compound  space group  system  theory  remark  result  experimental value
Co2MgPd3  P-3m1  -  DFT (r2SCAN)  -  volume per atom 14.1 Å³/atom  -
GaSn2  C2/m  -  DFT (r2SCAN)  -  ρ 6.927 g/cm^3; mean distance to the closest neighbouring atom 3.038 Å; unit cell dimension a 5.458 Å; length of lattice vector b 3.517 Å; cell length c 7.778 Å; lattice parameter β (conventional cell) 99.49 degrees  -
S2Se4Ti3  P-3m1  -  LDA (VWN)  -  electronic density of states near the Fermi level (within about 0.2 eV) 0.304 states/eV per atom  -
CuS2Sc  R3m  -  MACE-MPA-0 (machine-learned potential)  -  ΔEf -1.27 eV per atom  -
FeNi5  Cmmm  -  MACE-MPA-0 (machine-learned potential)  -  bulk modulus B 205 GPa  -
Br3CsPb  R-3c  (0001) plane strained biaxially by +3%, remaining dimensions unchanged  hybrid DFT (HSE06)  -  calculated Eg (direct) 2.715 eV; strain energy Es 10.32 meV per atom; mean in-plane stress (negative in compression) 1.227 GPa  -
CsHKP  P3m1  -  DFT-PBEsol  -  static εr 12.7  -
NaIn3P2Te2  P-4m2  -2% biaxial strain in the (001) plane  DFT (r2SCAN)  -  lowest q = 0 optical phonon frequency ν_opt (minus sign if imaginary) 22.75 1/cm  -
scheelite-type HfO4Si  I4_1/a  -  DFT (r2SCAN)  doubtful: two programs disagree under PBEsol  cell length c 10.46 Å  a = 4.719, c = 10.433 Å (scheelite type)
Al2MgSe4  R-3m  -  rev-vdW-DF2  -  volume per atom 24.2 Å³/atom  -
CoNiS2  P-4m2  +1.5% uniaxial strain parallel to [100]  optB88-vdW  -  net magnetization 0.00 Bohr magnetons per atom  -
Cd4GeO8Sn  C2/m  (010) plane strained biaxially by +1.5%, remaining dimensions unchanged  hybrid DFT (HSE06)  without LO-TO splitting  top zone-centre optical mode 625 1/cm  -
antifluorite Mg2Si  -  -  hybrid DFT (HSE06)  -  unit cell dimension a 6.338 Å; ρ 2.001 g/cm^3; mean distance to the closest neighbouring atom 2.744 Å; shortest Si nearest-neighbour distance 2.744 Å; d_max from Si to its first coordination shell 2.744 Å  a = 6.338 Å (cubic), density = 2 g/cm³ (300 K, X-ray)
Pt2Si2TiZr  P-4m2  (001) biaxial strain, ε = -4.5%  sX-LDA  -  calculated Eg (direct) 1.081 eV; strain energy Es 53.48 meV per atom; mean in-plane stress (negative in compression) -10.86 GPa  -
Cu6In2N  Fm-3m  -  PET-OMat-S (machine-learned potential)  -  volume per atom 13.6 Å³/atom  -
Cu2GeSSe2  Cmc2_1  (010) plane strained biaxially by +2.4%, remaining dimensions unchanged  DFT-PBEsol  -  lowest q = 0 optical phonon frequency ν_opt (minus sign if imaginary) 54.58 1/cm  -